[PBE0-D3(BJ)] the gas-phase reaction NCl2 → NCl + Cl (remark: not checked against measurements): bond dissociation enthalpy at 298 K = 196.3 kJ/mol, ΔS_rxn at 298 K and 1 bar = 117 J/(mol K)
[CCSD(T)//ωB97X-D3(BJ)] the gas-phase dissociative ionization e⁻ + SiFBrI → SiBrI + F⁺ + 2 e⁻ (remark: not checked against measurements): Eth (thermochemical, 0 K) = 21.99 eV